Ge(111)/Nb3Au2 interface
functional: r2SCAN
interface energy E_int: 0.35 J m⁻²

Ge(110)/HfIr3 interface
functional: r2SCAN
interface energy E_int: 0.12 J m⁻²